Computed values

Cl diffusion along the Σ3 (110) twist grain boundary in bcc Mo / GGA-PBEsol (remark: the same calculation in r2SCAN missed its lab check) / diffusion barrier of the Cl_MoV_Mo pair along [1-12]: 1.73 eV / diffusion barrier of the Cl_MoV_Mo pair along [1-1-1]: 1.41 eV / Em(Cl_i) along [1-12], interstitial or interstitialcy: 1.28 eV / Em(Cl_i) along [1-1-1], interstitial or interstitialcy: 1.33 eV